Simulation summary

crystal & system & functional & remark & result \\
\hline
compacted SiO2 glass & one HCl molecule, at the minimum-energy site of one simulation cell, centre 2.9 Å from the closest atom of the guest-free glass, closest contact H···O = 2.03 Å & PBE0-D3(BJ) on r2SCAN+rVV10 geometries & not checked against measurements; the glass is a bond-switching model; for the intact gas, which may also react with the glass & ΔE_sol (free gas → dissolved state, negative if exothermic) -0.39 eV \\
amorphous Al2O3 with 7.2 OH per nm² & reaction O-H* + AlMe2(OiPr) → O-AlMe2* + iPrOH (AlMe2(OiPr) = isopropoxodimethylaluminium) at a full inhibitor layer of acetylacetone (enol) (bound by Hacac + OH* → C5H7O2* + H2O; 3.6 per nm²), less one molecule per cell,, 1.11 nm² cell & rev-vdW-DF2//r2SCAN+rVV10 & not checked against measurements; from a constrained structure, not a true saddle; one patch of a glass that a learned potential made; the slab has a lower form & apparent barrier (transition state vs. separated reactants) -0.60 eV; activation barrier relative to the adsorbed state 0.50 eV; ETS(inhibited) − ETS(uninhibited), each at its best site 1.56 eV \\
GaAs (gallium arsenide) & nickel at the gallium position, q = -1, S = 2/2, without phonon–carrier scattering, n_def = 1×10²⁰ cm⁻³ & r2SCAN + T-matrix and Boltzmann transport & this method missed its lab check on dopants that give free carriers; the defect's scattering is probably a little low; leaves out scattering by the defect's spin or reorientation & lattice thermal conductivity κL at 300 K including only the force-constant perturbation of the defect 21.5 W/(m·K) \\
gaseous ZnCl2⁻ & doublet, anion of: zinc dichloride & ωB97X-D3(BJ) & - & harm. freq. (mode 1/3, ascending) 97 cm^-1; harm. freq. (mode 2/3, ascending) 277 cm^-1; harm. freq. (mode 3/3, ascending) 303 cm^-1 \\
amorphous In-Ga-Zn oxide (In:Ga:Zn = 5:1:3) & O atom (bonded to 2 In and 2 Zn; 3.30 Å from the defect) at an O vacancy holding one H (charge +1; as H on metal; the missing O was bonded to 2 In, 1 Ga and 1 Zn; nearest metals Ga at 2.0 Å, In at 2.3 Å, In at 2.5 Å, Zn at 2.5 Å and In at 3.4 Å) & HSE06 on r2SCAN geometries & such values missed their lab check; a learned potential made the glass & C_Q(¹⁷O) 4.01 MHz \\
first intermediate in the aqueous cleavage of the Si-N bond of Si(NHSiH3)2(OH)-NHSiH3 (a cluster model of silicon nitride) by HF with H3PO4 & 3 further explicit waters, etchant at 1 mol/L, its parts already together, associative path; at this point: adduct & B3LYP-D4/C-PCM & - & silicon–nitrogen separation along the bond to the leaving group 1.752 Å \\
Nb_Mo defect in freestanding single-layer 2H-MoS2 at +2% biaxial strain & - & DFT-HSE06 & a lower bound, as the guest's own compounds aren't counted; not checked against measurements & E_form of the neutral defect, Mo-rich, Nb reference: bcc bulk -0.64 eV; E_form of the neutral defect, S-rich, Nb reference: bcc bulk -3.52 eV \\
bimolecular gas-phase exchange ZrCl4 + AlI3 → ZrCl3I + AlClI2 & - & collision-limit rate theory on ωB97M-V//ωB97X-D3(BJ) & not checked against measurements; no saddle was found, and the real rate may be far lower & upper-bound log₁₀[k∞(100 °C)/(cm³ molec⁻¹ s⁻¹)] -9.9; upper-bound log₁₀[k∞(200 °C)/(cm³ molec⁻¹ s⁻¹)] -9.8; upper-bound log₁₀[k∞(300 °C)/(cm³ molec⁻¹ s⁻¹)] -9.7; upper-bound log₁₀[k∞(400 °C)/(cm³ molec⁻¹ s⁻¹)] -9.7 \\